Simulation summary

crystal, case, method, remark, segregation energy from a substitutional site in bulk Ir (negative if bound) (most stable site) [eV]
Ta-doped Σ5 (001) twist grain boundary in fcc Ir, 1 solute atom per 0.74 nm², r2SCAN, this method missed its lab check, -0.24